Computed values

Crystal, System, Functional, Remark, XPS chemical shift of Cu 2p3/2 from the substrate component [eV]
pristine Cu2O (111) facet, "surface Cu atom (bonded to O; 0.9 Å below the adsorbate-free surface's top heavy atom; one of 4 alike) beside reacted GaMe3 (split into C2H6Ga (on O) and CH3O (with O from the slab, with no bond to the surface)), adsorption density 0.81 nm⁻²", PBEsol ΔSCF on r2SCAN+rVV10 geometries, "its lab check passed, but had no case like this; another termination may be more stable; the surface is metastable, as it has a lower form; includes a rearrangement of the slab; other products may be lower; less sure for a transition metal in a compound", 0.03